DFT results

Q: What does HSEsol give for Ir2PtAl4 [R-3m]?
A: The calculated energy band gap is 0.00 eV.

Q: What does r2SCAN give for VRh2Ga [P4/mmm, tetragonal]?
A: The mean atomic volume is 13.5 Å³ per atom.

Q: What does vdW-DF-cx give for Ti8CN [Fm-3m]?
A: The formation energy per atom is -0.62 eV/atom.

Q: What does r2SCAN+rVV10 give for Au2SnTe3 [Cmc21, orthorhombic]?
A: The average DOS within approximately ±0.4 eV of the Fermi level is 0.265 states/eV per atom.

Q: What does PET-OMAD-S (machine-learned potential) give for BaMoS4 [I41/a, tetragonal] (remark: without LO-TO splitting)?
A: The ω_max(Γ) is 495 cm⁻¹.

Q: What does HSE06 give for SnHg4Se5 [I-4, tetragonal] (lattice parameters set to SnCd4Se5 values)?
A: The lowest q = 0 optical phonon frequency ν_opt (minus sign if imaginary) is 19.62 cm⁻¹.

Q: What does PET-OMat-S (machine-learned potential) give for Lu10CuAu [I4/mmm, tetragonal]?
A: The VRH shear modulus G is 25.81 GPa, the E_VRH is 65.80 GPa, the elastic constant C11 is 78.22 GPa, the elastic constant C12 is 33.27 GPa, the elastic constant C13 is 37.83 GPa and the elastic constant C33 is 64.73 GPa.

Q: What does PET-OMAD-S (machine-learned potential) give for ScSi2TaO8 [I-4, tetragonal]?
A: The elastic constant C44 is 85.84 GPa, the Poisson's ratio (Voigt–Reuss–Hill average) is 0.304, the polycrystalline longitudinal elastic wave velocity vl is 7.890 km s⁻¹, the polycrystalline shear wave velocity is 4.183 km s⁻¹ and the θD^el is 661.0 K.